Formula  Symmetry  Case  Theory  Remark  γ_surf [J/m²]
Ca3PdCu  P2_1/m, monoclinic  (010) surface plane, d_slab = 4.2 Å  PET-MAD-S 1.6 (machine-learned potential)  -  0.7
AgAlO2  I-42d, tetragonal  (110) surface plane, d_slab = 5.2 Å  hybrid DFT (HSE06)  -  1.3
ordered Hg0.75Zn0.25S  Cm, monoclinic  (010) surface plane, d_slab = 4.0 Å  DFT (r2SCAN)  -  0.2
Li2SnF6  P4_2/mnm, tetragonal  (001) surface plane, d_slab = 4.6 Å  MS-PBEl  doubtful: it includes the strain energy of another functional's geometry  0.2
Co2Ag3Cu  P3m1  (11-20) surface, 8.1 Å film  BEEF-vdW  doubtful: it includes the strain energy of another functional's geometry  0.9
Sr2CuGaO3S  P4/nmm, tetragonal  (100) surface plane, d_slab = 7.7 Å  DFT (r2SCAN)  -  1.0
Fr2WOCl5  I4mm, tetragonal  (100) surface plane, d_slab = 14.3 Å  hybrid DFT (HSE06)  doubtful: it includes the strain energy of another functional's geometry  0.1
Cu5Ge  C2/m, monoclinic  (100) surface plane, d_slab = 15.3 Å  WC  doubtful: it includes the strain energy of another functional's geometry  1.6
SrY3In2  Pmc2_1, orthorhombic  (110) surface plane, d_slab = 14.0 Å  DFT-PBEsol  -  1.1
RbKMgH4  I4mm, tetragonal  (100) surface plane, d_slab = 8.1 Å  DFT-PBEsol  -  0.4
AlP  P4_2/mnm, tetragonal  (001) surface plane, d_slab = 7.8 Å  DFT-PBEsol  -  0.9
LaVN2  P3_121, trigonal  (10-10) surface plane, d_slab = 6.4 Å  DFT (LDA)  doubtful: it includes the strain energy of another functional's geometry  1.8
La3P2S  P-3m1, trigonal  (11-20) surface plane, d_slab = 10.5 Å  r2SCAN+SOC  -  1.2
Sr3SiO  Pnma  (001) surface, 14.1 Å film  mBEEF  doubtful: it includes the strain energy of another functional's geometry  0.6
La6ZnIn  I4/mmm, tetragonal  (100) surface plane, d_slab = 5.3 Å  DFT-PBEsol  -  0.8
CaMgIn  P-62m, hexagonal  (10-10) surface plane, d_slab = 13.8 Å  SG4  doubtful: it includes the strain energy of another functional's geometry  0.9
Sc2HfGe2  P4/mbm, tetragonal  (100) surface plane, d_slab = 14.2 Å  AM05  doubtful: it includes the strain energy of another functional's geometry  2.0
ordered SnS0.2Se0.8  C2/m, monoclinic  (100) surface plane, d_slab = 12.1 Å  DFT (LDA)  doubtful: it includes the strain energy of another functional's geometry  0.5
ordered In2S1.5Se1.5  C2, monoclinic  (100) surface plane, d_slab = 14.7 Å  hybrid DFT (HSE06)  -  0.3
Rh5Zn4Si  P4/mmm  (110) surface, 8.3 Å film  r2SCAN+SOC  doubtful: it includes the strain energy of another functional's geometry  1.8
K2LaReN4  I-4, tetragonal  (100) surface plane, d_slab = 15.2 Å  DFT (LDA)  doubtful: it includes the strain energy of another functional's geometry  0.2
Sc6S5  C2/m  (110) surface, 15.5 Å film  hybrid DFT (HSE06)  doubtful: it includes the strain energy of another functional's geometry  1.2
Mg6Ga5Al  Immm, orthorhombic  (001) surface plane, d_slab = 19.2 Å  DFT (r2SCAN)  -  0.7
Y2Zr2N3  C2/m, monoclinic  (001) surface plane, d_slab = 5.5 Å  GAM  doubtful: it includes the strain energy of another functional's geometry  1.8
D019 Fe3Ge  -  (10-11) surface plane, d_slab = 9.0 Å  DFT (r2SCAN)  doubtful  1.9
Be2HgZnSe4  Cm, monoclinic  (010) surface plane, d_slab = 9.7 Å  PBEsol+D3(BJ)  doubtful: it includes the strain energy of another functional's geometry  0.5
MnCuGa  P-62m  (10-10) surface, 8.1 Å film  DFT (r2SCAN)  -  1.3
WIr2Ga  P4/mmm  (110) surface, 6.0 Å film  hybrid DFT (HSE06)  doubtful: it includes the strain energy of another functional's geometry  2.9
Ag2GaS3  Cc  (010) surface, 6.0 Å film  DFT (r2SCAN)  -  0.5
Ti4Ir2Co  R-3m, rhombohedral  (0001) surface plane, d_slab = 13.8 Å  hybrid DFT (HSE06)  doubtful: it includes the strain energy of another functional's geometry  1.5
KNa2P  Pmmn, orthorhombic  (100) surface plane, d_slab = 4.9 Å  hybrid DFT (HSE06)  -  0.4
Sc2ZnN  Cmcm  (001) surface, 13.3 Å film  DFT-PBEsol  -  1.5